Calculated properties

At the PBEsol level, Re diffusion along the Σ5 (310)[001] symmetric tilt grain boundary in fcc Ir (remark: the same calculation in r2SCAN missed its lab check) shows a substitutional rhenium energy relative to the most stable rhenium state there of 0.00 eV, an excess energy of the Re_Ir–V_Ir defect complex over the most favorable Re state there of 1.69 eV and a relative energy of the Re interstitial or interstitialcy, referenced to the most stable Re state there of 1.93 eV.